When SnRh2Y (100) (I4/mmm) (film 4.5 angstroms in thickness) is calculated with GGA-PBEsol, the work function is 3.56 eV.